Simulation summary

Compound	System	Theory	Remark	Number of broken back bonds per cell
bare 2×2-reconstructed Si(111) containing adatoms and rest atoms, following fluorine adsorption to 11.7 × 10¹⁴ cm⁻²	surface unit cell of 1.53 nm²	r²SCAN+rVV10	a rebuilt layer, which a real surface needn't reach	9